First-principles data

Compound & Symmetry & Functional & Density [g/cm³] & Mean distance to the nearest neighbour [Å] & Lattice constant a [Å] & Lattice constant c [Å] & Mean distance from the Cu site to its 6 nearest neighbours [Å] \\
\hline
La2Ni8GaCu & P-6m2 & PBEsol & 8.601 & 2.495 & 5.028 & 7.765 & 2.442 \\